First-principles data

Task: estimate the r2SCAN result for Ca4Sn2TeSe5 (space group C2/m, #12).
Answer: heat of formation -1.58 eV atom⁻¹